crystal, space group, method, remark, top optical phonon [cm-1]
Au3TaS3Te, "R3m, #160", r2SCAN, without LO-TO splitting, 387
Cd3Se2Te, P3m1, PBEsol, without LO-TO splitting, 189